Simulation summary

## Pca21-phase ZrO2 containing Ge on 12.5% of the cation sites, the dopants grouped on adjacent sites, stress-free, Zr28Ge4O64 cell, single domain, axis 1 the long one and 3 along the polarization as counted from fluorite
GGA-PBEsol results
remark: not checked against measurements
e33: -1.86 C/m2
e31: -1.74 C/m2
e32: -1.74 C/m2
e15: -0.37 C/m2
e24: 0.71 C/m2

## polar orthorhombic (Pca21) Hf0.5Zr0.5O2 with Ca on 6.25% of the cation sites and compensating vacancies on 3.12% of the O sites, stress-free, one quasi-random Hf15Zr15Ca2O62 cell, single domain, axis 1 the long one and 3 along the polarization as counted from fluorite
LDA results
remark: not checked against measurements
e33: -1.30 C/m2
e31: -0.44 C/m2
e32: -1.47 C/m2
e15: -0.04 C/m2
e24: 0.68 C/m2

## wurtzite-type AlN with boron substituted on 25% of the cation sites, stress-free, one quasi-random Al36B12N48 cell, single domain
r²SCAN results
remark: not checked against measurements
e33: 1.00 C/m2
e31: -0.62 C/m2
e15: -0.12 C/m2
thin-film piezoelectric stress constant e31,f (clamped): -0.91 C/m2

## polar orthorhombic (Pca21) HfO2 with Al on 6.25% of the cation sites and compensating vacancies on 1.56% of the O sites, (111) film at +1% biaxial strain, one quasi-random Hf30Al2O63 cell, single domain, axis 1 the long one and 3 along the polarization as counted from fluorite
r2SCAN+rVV10 results
remark: not checked against measurements
e33: -1.34 C/m2
e31: -2.23 C/m2
e32: -1.65 C/m2
e15: -0.41 C/m2
e24: 0.78 C/m2

## polar orthorhombic (Pca21) Hf0.5Zr0.5O2 with Y on 12.5% of the cation sites and W on 6.25% of the cation sites, stress-free, one quasi-random Hf13Zr13Y4W2O64 cell, single domain, axis 1 the long one and 3 along the polarization as counted from fluorite
LDA results
remark: not checked against measurements
e33: -1.82 C/m2
e31: -1.55 C/m2
e32: -1.61 C/m2
e15: -0.19 C/m2
e24: 0.74 C/m2

## polar orthorhombic ZrO2 (space group 29) with cation-site Ca at 3.12% and compensating O vacancies on 1.56% of the O sublattice, (111) film at -2% biaxial strain, one quasi-random Zr31CaO63 cell, single domain, axis 1 the long one and 3 along the polarization as counted from fluorite
r²SCAN results
remark: not checked against measurements
e33: -1.81 C/m2
e31: -1.15 C/m2
e32: -2.03 C/m2
e15: -0.15 C/m2
e24: 0.72 C/m2

## wurtzite-type Al0.75Sc0.25N with yttrium substituted on 16.7% of the cation sites, (0001) film at -1% biaxial strain, one quasi-random Al28Sc12Y8N48 cell, single domain
r2SCAN+rVV10 results
remark: not checked against measurements
e33: 2.27 C/m2
e31: -0.78 C/m2
e15: -0.39 C/m2
thin-film piezoelectric stress constant e31,f (clamped): -2.20 C/m2

## Mg and Nb co-doped wurtzite GaN (33.3% and 16.7% of cation sites, respectively), stress-free, one quasi-random Ga24Mg16Nb8N48 cell, single domain
r2SCAN+rVV10 results
remark: not checked against measurements
e33: 1.79 C/m2
e31: -0.42 C/m2
e15: -0.20 C/m2
thin-film piezoelectric stress constant e31,f (clamped): -1.31 C/m2

## polar orthorhombic HfO2 (space group 29) with cation-site Nd at 12.5% and compensating O vacancies on 3.12% of the O sublattice, stress-free, one quasi-random Hf28Nd4O62 cell, single domain, axis 1 the long one and 3 along the polarization as counted from fluorite
LDA results
remark: not checked against measurements; the polar phase is strongly distorted
e33: -0.31 C/m2
e31: 0.10 C/m2
e32: -0.42 C/m2
e15: 0.31 C/m2
e24: 0.75 C/m2

## Ca and Ta co-doped wurtzite AlN (33.3% and 16.7% of cation sites, respectively), stress-free, one quasi-random Al24Ca16Ta8N48 cell, single domain
HSE06 results
remark: not checked against measurements; functionals disagree widely
e33: 1.97 C/m2

## gadolinium- and titanium-doped Pca2_1 HfO2 with the two dopants on 12.5% and 6.25% of the cation sites respectively and 3.12% of the O sites vacant for charge compensation, stress-free, one quasi-random Hf26Gd4Ti2O62 cell, single domain, axis 1 the long one and 3 along the polarization as counted from fluorite
r²SCAN results
remark: not checked against measurements; the polar phase is strongly distorted
e33: -0.63 C/m2
e31: -0.82 C/m2
e32: -0.60 C/m2
e15: 0.01 C/m2
e24: 0.66 C/m2

## polar orthorhombic ZrO2 (space group 29) with cation-site Ba at 3.12% and compensating O vacancies on 1.56% of the O sublattice, (111) film at +1% biaxial strain, one quasi-random Zr31BaO63 cell, single domain, axis 1 the long one and 3 along the polarization as counted from fluorite
r²SCAN results
remark: not checked against measurements
e33: -1.37 C/m2
e31: -2.29 C/m2
e32: -2.08 C/m2
e15: -0.42 C/m2
e24: 0.61 C/m2

## polar orthorhombic (Pca21) Hf0.5Zr0.5O2 with Se on 3.12% of the anion sites, stress-free, one quasi-random Hf16Zr16O62Se2 cell, single domain, axis 1 the long one and 3 along the polarization as counted from fluorite
LDA results
remark: not checked against measurements
e33: -1.83 C/m2
e31: -0.93 C/m2
e32: -1.88 C/m2
e15: -0.19 C/m2
e24: 0.56 C/m2

## Hf0.5Zr0.5O2 in the polar orthorhombic Pca2_1 phase, (001) film at +2% biaxial strain, one quasi-random Hf16Zr16O64 cell, single domain, axis 1 the long one and 3 along the polarization as counted from fluorite
GGA-PBEsol results
remark: not checked against measurements
e33: -2.08 C/m2
e31: -2.82 C/m2
e32: -1.91 C/m2
e15: -0.56 C/m2
e24: 0.56 C/m2

## Zn and Hf co-doped wurtzite GaN (8.33% and 8.33% of cation sites, respectively), stress-free, one quasi-random Ga40Zn4Hf4N48 cell, single domain
LDA results
remark: not checked against measurements
e33: 1.22 C/m2
e31: -0.53 C/m2
e15: -0.30 C/m2
thin-film piezoelectric stress constant e31,f (clamped): -0.94 C/m2

## FE-phase HfO2 (Pca21) with [Y] = 12.5% of cation sites, compensating [V_O] = 3.12% of O sites and the dopants filling consecutive cation c-planes one by one, stress-free, Hf28Y4O62 cell, single domain, axis 1 the long one and 3 along the polarization as counted from fluorite
r2SCAN+rVV10 results
remark: not checked against measurements; a more distorted form of the stress-free polar phase is lower
e33: -1.13 C/m2
e31: -1.07 C/m2
e32: -1.06 C/m2
e15: -0.05 C/m2
e24: 0.57 C/m2